Calculated properties

formula & space group & case & method & lowest optical phonon at the zone centre (negative if imaginary) [cm⁻¹] \\
\hline
InAlSb2 & R3m & - & HSE06 & 32.84 \\
NiSiO3 (nickel metasilicate) & R-3 & -2.25% uniaxial strain along [0001] & rigid-ion Morse (force field) & 177.7 \\